When an O atom (bonded to 1 In and 2 Ga; 3.93 Å from the defect) at an O vacancy (charge 0; the missing O was bonded to 1 In and 2 Ga; nearest metals Ga at 1.4 Å, In at 2.0 Å, Ga at 2.7 Å, Ga at 2.9 Å and Ga at 3.3 Å) in amorphous indium gallium oxide with an atomic In:Ga ratio of 1:5 is calculated with r²SCAN (remark: not checked against measurements; a learned potential made the glass; with the core hole its sign may differ), the initial-state O 1s binding energy relative to the average for oxygen in the defect-free film is -0.30 eV and the initial-state chemical shift of the O 1s XPS binding energy from the same atom's defect-free value is -0.02 eV.
When gaseous SiH2(NSi2H6) (name: (disilylamido)dihydridosilicon) is calculated with G0W0@ωB97X-D3(BJ)//ωB97X-D3(BJ) (remark: not checked against measurements), the IE of occupied level 1, numbered from the top with degenerate levels merged is 8.1 eV, the IE of occupied level 2, numbered from the top with degenerate levels merged is 10.4 eV, the IE of occupied level 3, numbered from the top with degenerate levels merged is 10.9 eV, the IE of occupied level 4, numbered from the top with degenerate levels merged is 12.3 eV, the IE of occupied level 5, numbered from the top with degenerate levels merged is 12.5 eV and the IE of occupied level 6, numbered from the top with degenerate levels merged is 12.8 eV.
When a defect pair of a boron-for-aluminum substitution and a nitrogen vacancy (B_Al–V_N) in wurtzite aluminium nitride (P6_3mc) (total spin moment of 0 μB in the +1 charge state and 1 μB in the 0 charge state) is calculated with HISS (remark: such values missed their lab check), the E_rel (q = +1, from the q = 0 geometry) is 1.10 eV, the Huang–Rhys factor in charge state +1, starting from the geometry of charge state 0 is 13, the 1D effective phonon energy ħΩ, charge +1, +1/0 CCD is 81 meV, the E_rel (q = 0, from the q = +1 geometry) is 0.86 eV, the Huang–Rhys factor in charge state 0, starting from the geometry of charge state +1 is 11 and the 1D effective phonon energy ħΩ, charge 0, +1/0 CCD is 75 meV.
When an O atom (neighbours Zn at 1.95 Å (which has 4 O), Zn at 1.96 Å (4 O), In at 2.10 Å (3 O), In at 2.51 Å (5 O); 2.86 Å from the defect) at an O vacancy (charge 0; the missing O was bonded to 1 In and 2 Zn; nearest metals In at 1.2 Å, Zn at 1.8 Å, Zn at 1.8 Å, In at 3.4 Å and Zn at 3.5 Å) in amorphous indium zinc oxide with an atomic In:Zn ratio of 1:1 (1 eV broadening applied, energy calibrant: measured ZnO peak) is calculated with r²SCAN with a full core hole (remark: such values missed their lab check; a learned potential made the glass), the oxygen K-edge photoabsorption onset (defined by σ reaching 0.25 Mb) is 531.57 eV, the E_centroid (O K-edge XAS, 528–548 eV) is 538.45 eV, the O K-edge XAS peak position (1st of 5 peaks) is 532.7 eV, the O K-edge NEXAFS peak energy (2nd peak out of 5) is 534.5 eV, the energy position of peak 3 of 5 in the O K-edge absorption spectrum is 537.1 eV and the E_peak (O K-edge XAS, peak 4 of 5) is 543.6 eV.
When the band of the antisymmetric Hf-Cl stretch of Cl bonded to Hf (one mode per cell) at the reacting site before the step O-HfCl3* + H2Se → O-HfCl2(SeH)* + HCl (earlier: HfCl4 binds at O-H and loses Cl as HCl) on (101)-oriented alpha-cristobalite SiO2 with 4.9 Q3 Si-OH surface sites per nm² (cell area 1.6 nm²) is calculated with rev-vdW-DF2, the average bond length for the stretching mode is 2.373 angstrom.
When a surface Si atom (bonded to 3 Si, and to C of the adsorbate; 1.9 Å below the adsorbate-free surface's top heavy atom) beside reacted C2H4 (turned into C3H7 (with CH3 from the slab, on Si)) on Si(111) slab with every first-layer Si terminated by a single CH3 (adsorbed at a surface density of 0.87 × 10¹⁴ per cm²) is calculated with r²SCAN ΔSCF on r²SCAN+rVV10 geometries (remark: other products may be lower), the E_B(Si 2p3/2) (adsorbate-free surface E_vac = 0, calibrated to one experimental line) is 103.29 eV, the ΔBE(Si 2p3/2) vs. the substrate peak is 0.24 eV, the initial-state component of the Si 2p3/2 binding energy shift with respect to the substrate line is 0.05 eV and the core-hole screening contribution to the Si 2p3/2 BE shift relative to the substrate signal is 0.19 eV.
We ran r²SCAN on S at the Σ11 (113)[1-10] symmetric tilt grain boundary of fcc Ag (one segregated atom for every 0.70 nm² of boundary) (remark: not checked against measurements) and found that its segregation energy to the free surface, referenced to a substitutional solute in bulk Ag, without solute migration to another surface site after cleavage (negative favours segregation) is -1.09 eV.
We ran HSE06 on an interstitial gold atom (Au_i) in anatase titanium(IV) oxide (most stable configuration on the diffusion path) (remark: not checked against measurements) and found that its relaxation volume ΔV_rel of the +3 charge state, Fermi energy at the valence band edge is 14.7 Å3 and its relaxation volume for q = +3, E_F at the CBM is 14.1 Å3.
We ran harmonic transition-state theory on optB88-vdW//rev-vdW-DF2 on CH2N* → HCN* + H* on Ru/Si-terminated CsCl-type RuSi(110) with 14.4 Si/nm² preadsorbed (surface cell area 0.97 nm²) (remark: the same calculation in rev-vdW-DF2 missed its lab check on clean surfaces' barriers; the surface itself rearranges) and found that its log10(k_rev/s⁻¹) at 300 °C, per site at unit coverages is 3.1.
We ran PBEsol on wz-ZnO with a cation-site Cd concentration of 8.33% (single-domain (0001) epitaxial film, +1% biaxial strain, alloy modeled by one Zn44Cd4O48 SQS) (remark: not checked against measurements; the gap is narrow, which makes responses unsure) and found that its piezoelectric coefficient e33 is 1.42 C/m², its piezoelectric coefficient e31 is -0.56 C/m², its piezoelectric coefficient e15 is -0.46 C/m² and its e31,f is -1.35 C/m².
We ran r²SCAN+rVV10 on a gain peak (mostly the antisymmetric C-H stretch of CH3 bonded to In; the higher in wavenumber of 2 such) in the infrared difference spectrum (after less before, reacting groups only, field normal to the surface, 20 cm-1 line width) of the step O-H* + InMe3 → O-InMe2* + CH4 on hydroxylated monoclinic HfO2(-111), with 2.3 terminal OH and 2.3 bridging OH per nm² (1.3 nm² cell) (remark: such values missed their lab check in r2SCAN+rVV10; noisy force constants; the product may have lower forms) and found that its harm. freq. is 3136 1/cm.
We ran RPBE on r²SCAN geometries on an aluminum-for-hafnium substitution (Al_Hf) in hexagonal HfB2 (hafnium diboride) (P6/mmm) (chemical potentials bounded by the elemental phases or spontaneous vacancy formation, competing compounds not considered) (remark: not checked against measurements; may not be converged with the cell's size) and found that its heat of solution of bulk aluminum at the Hf-rich limit is 3.39 eV and its heat of solution of bulk aluminum at the B-rich limit is 0.46 eV.
When single-layer ZrS2 stacked on polar single-layer Al2Se3 with the α-In2Se3 structure (1×1 stacked on 1×1, lattice mismatch accommodated by straining the polar layer, polarized away from ZrS2 with its sixfold-coordinated side in contact) is calculated with r²SCAN+rVV10 (remark: not checked against measurements), the VBO (ZrS2 − polar layer) is -0.101 eV, the valence band maximum of ZrS2 relative to the vacuum level below the polar layer is -4.781 eV, the ΔE_C (ZrS2 − polar layer) is -0.462 eV and the energy of the ZrS2 conduction band bottom minus the vacuum energy under the polar layer is -3.247 eV.
When a Ta atom (in C8H24N4Ta; bonded to 4 N, and to O of the surface) of the adsorbed product of the step O-H* + Ta(NMe2)5 → O-Ta(NMe2)4* + HNMe2 on dimerized Ge(100) (2×1) fully covered by OH/H pairs, one per dimer, with the OH groups in line along one side of the row (adsorbed at a surface density of 0.78 × 10¹⁴ per cm²) is calculated with r²SCAN on r²SCAN+rVV10 geometries (remark: the product may have lower forms), the Bader effective charge of tantalum in the ground state is 2.61 e, the Bader charge of Ta with the core hole (hole charge included) is 2.33 e and the increase in the adsorbate's Bader electron population with the core hole (an overestimate of the charge transfer) is 0.27.
We ran r²SCAN on r²SCAN+rVV10 geometries on a free-standing (-111) film of 6 cation layers cut from monoclinic (P21/c) ZrO2 (with 2 H2O taken up on each face, doped with 1 La for Zr and 1 interstitial H per 44 Å² cell, dopants in the second cation layer) (remark: not checked against measurements; sensitive to the arrangement of H) and found that its vacuum-level offset of the doped film minus that of the undoped film (dopant-side face relative to the opposite face) is -0.24 eV.
When the reaction MoO2(acac)2* → MoO2(CH3C(O)CC(CH3)O)(acac)* + H* on Mo(110) precovered with 1.1 acac per nm² (1.75 nm² cell, acac: acetylacetonate) is calculated with r²SCAN+rVV10//rev-vdW-DF2 (remark: the same calculation in rev-vdW-DF2 missed its lab check on clean surfaces' barriers; the program warned about an electronic state; the barrier may be far too high, as the path may not begin at the reactant's lowest pose; the search may have missed a lower arrangement of the layer), the forward activation barrier from the adsorbed reactant is 0.98 eV.
When an O atom (bonded to H and O) of intact adsorbed H2O2 on bare (110)-oriented tungsten surface (adsorbed at a surface density of 0.88 × 10¹⁴ per cm²) is calculated with r²SCAN on r²SCAN+rVV10 geometries (remark: at best metastable, as a reacted form is lower), the Bader effective charge of oxygen in the ground state is -0.62 e, the Bader charge of O with the core hole (hole charge included) is -0.57 e and the increase in the adsorbate's Bader electron population with the core hole (an overestimate of the charge transfer) is 0.96.
We ran HSE06 on Li on Zn's site next to a vacancy of Zn in wurtzite ZnO (P63mc) (charge -1, spin 1, about C1 symmetry, nucleus: Zn with 4 O at 1.95 to 1.97 Å, 1.97 Å from the atom with the most spin, the lower in isotropic coupling's size of 2 such) and found that its zinc-67 nuclear quadrupole coupling constant (NQCC) is 8.87 MHz, its η is 0.29, its integrated spin magnetization in the atom's Voronoi volume is 0.007 electrons, its s-orbital spin population in the atom's PAW sphere is -0.005 electrons, its net p-electron spin within the atom's projector augmented-wave sphere is -0.007 electrons and its d-orbital spin population in the atom's PAW sphere is 0.018 electrons.
When one Ne atom in vitreous Sc2O3 (at rest in the deepest energy well of a single cell, centered 2.21 Å from the closest atom of the undisturbed matrix, with a closest contact of 2.28 Å between Ne and Sc) is calculated with r²SCAN+rVV10 (remark: a learned potential made the glass), the rigid-host harmonic ω_max of the guest is 340 1/cm, the 2nd highest harmonic frequency of the guest (host atoms fixed) is 280 1/cm and the 3rd highest harmonic vibrational wavenumber of the guest in the rigid glass is 140 1/cm.
When a palladium-for-aluminum substitution (Pd_Al) in monoclinic Al7BN8 (Cm) (ordered alloy, Wyckoff position 4b, coordinated by 4 N at an average distance of 1.90 Å) is calculated with DD-RSH-CAM, the nearest-neighbour Pd–N distance, charge state +4 is 1.99 angstrom, the magnitude of the Pd displacement from its lattice site for defect charge +4 is 0.36 angstrom, the nearest-neighbour Pd–N distance, charge state +3 is 2.02 angstrom, the magnitude of the Pd displacement from its lattice site for defect charge +3 is 0.30 angstrom, the nearest-neighbour Pd–N distance, charge state +2 is 2.05 angstrom and the magnitude of the Pd displacement from its lattice site for defect charge +2 is 0.33 angstrom.
We ran r²SCAN-D4/SMD//B3LYP-D4 on the hydrolysis of the Si-Si bond in Si(SiH3)F2-SiH3 (a cluster model of silicon) in aqueous solution (no added explicit waters, c(etchant) = 1 mol dm⁻³, adduct-free direct pathway) (remark: this method missed its lab check) and found that its Gibbs free energy of the reactant complex relative to the separated reactants at 25 °C is 11.9 kJ mol⁻¹, its ΔG(TS) relative to separated reactants (Si–O formation, Si–Si scission, H transfer, 25 °C) is 132.1 kJ mol⁻¹ and its relative Gibbs energy of the post-reaction complex (25 °C, separated reactants as zero) is -101.0 kJ mol⁻¹.
We ran PW6B95-D3(BJ)//ωB97X-D3(BJ) on the gas-phase oxidative addition Rh(C2H4)Cp + HBr → RhH(C2H4)CpBr (remark: the same calculation in ωB97M-V missed its lab check on transition metals' reaction enthalpies) and found that its reaction enthalpy ΔH_r (298 K) is -150.1 kJ mol⁻¹.
We ran HISS on oxygen-vacancy–sulfur complex near the interface of an amorphous SiO2 film on amorphous InGaZnO4 (in the amorphous InGaZnO4, 6.4 Å away from interface 1) (remark: one site in one model; a nearby site is lower; a lower state of another sort isn't counted; a lower structure may be missing; the passivant doesn't stay bonded at the defect; includes a wider rearrangement of the stack; an unsure charge correction; not checked against measurements) and found that its passivation energy E_pass (orthorhombic S8 reference, negative = exothermic) at midgap Fermi level of amorphous InGaZnO4 is -3.19 eV and its passivation reaction energy (negative if exothermic) from H2S, releasing H2, Fermi level at mid-gap of amorphous InGaZnO4 is -2.69 eV.
When an N vacancy with 2 H atoms added near the interface between Si3N4 and the polar faces of GaN (at a depth of 1.4 Å in GaN, measured from interface 1 between its Ga face (0001) and Si3N4) is calculated with HSE06 (remark: one site in one model; the passivant doesn't stay bonded at the defect; its depth differs with its charge; not checked against measurements), the binding energy (positive if bound) relative to 2 separate atoms of interstitial H 4.9 Å into the GaN (Fermi level at the VBM of GaN) is -0.08 eV and the binding energy (positive if bound) relative to 2 separate atoms of interstitial H 4.9 Å into the GaN (Fermi level at mid-gap of GaN) is 0.81 eV.